Calculated properties

compound & space group & system & method & remark & distance from Ni to C (the 3 nearest C among the neighbors of Ni and of its starting site) [Å] & stretching force constant between Ni and C (the 3 nearest C among the neighbors of Ni and of its starting site) [eV/Å²] & distance from Ni to Si (the 3 nearest Si among the neighbors of Ni and of its starting site) [Å] & stretching force constant between Ni and Si (the 3 nearest Si among the neighbors of Ni and of its starting site) [eV/Å²] & distance from Ni to Si (the 4th nearest Si among the neighbors of Ni and of its starting site) [Å] & stretching force constant between Ni and Si (the 4th nearest Si among the neighbors of Ni and of its starting site) [eV/Å²] \\
\hline
3C-SiC & F-43m & Ni on C's site, charge +2, Ni relaxed off the site, like an interstitial beside a vacancy & hybrid DFT (HSE06) & from a small supercell, whose images affect the defect strongly & 2.12 & 4.3 & 2.12 & 10.4 & 3.40 & -1.6 \\